Formula & Space group & Case & Method & Remark & Result \\
\hline
TaZr2C3 & P4/nmm, #129 & - & MS-PBEl & doubtful: it includes the strain energy of another functional's geometry & formation energy from the elements -0.8 eV per atom \\
AgGeTaO5 & C2/c, #15 & - & r²SCAN & - & formation energy from the elements -2.1 eV per atom \\
SrS2 & I4/mcm & - & HSE12 & - & theoretical minimum direct energy gap 3.338 eV \\
Pb2CaSbBr2Cl & P4/mmm & - & DFT-LDA & without LO-TO splitting & top zone-centre optical mode 210 cm^-1 \\
La2PtSe & R-3m, #166 & - & HISS & - & theoretical band gap Eg 0.0 eV \\
InRh2NiC & P4/mmm, #123 & at the lattice parameters of MgRh2NiC & GGA-PBEsol & - & theoretical band gap Eg 0.0 eV \\
ZrTiSe3Te & P3m1 & - & DFT-LDA & - & formation energy from the elements -1.1 eV per atom \\
ordered AgAlSe0.5S1.5 & C2, #5 & - & DD-r2SCANH & - & theoretical band gap Eg 3.3 eV \\
CuAgSe4O10 & P-1, #2 & - & HSE06+D3(BJ) & - & cell volume per atom 14 Å³ per atom \\
ordered AlP0.4As0.6 & I-4m2, #119 & - & GGA-PBEsol & - & cell volume per atom 22 Å³ per atom \\
Li3NbO4 & Imm2 & - & GGA-PBEsol & - & average electron effective mass 0.70 mₑ \\
LiCaRuGa3 & R3m, #160 & +1.5% (0001) biaxial strain & r²SCAN & - & lattice strain Δd/d0 of the (0001) planes -0.898 % \\